Computed values

| Compound | Functional | Sc-H distance (new bond in the first product) [Å] | Sc-H Mayer bond order (new bond in the first product) | Hirshfeld charge on the Sc in the first product [e] | Ge-Cl distance (new bond in the second product) [Å] | Ge-Cl Mayer bond order (new bond in the second product) | Hirshfeld charge on the Ge in the second product [e] |
|---|---|---|---|---|---|---|---|
| gas-phase ligand exchange ScCp2Cl + GeH4 → ScHCp2 + GeH3Cl | ωB97X-D3(BJ) | 1.82 | 0.96 | 0.40 | 2.15 | 1.01 | 0.33 |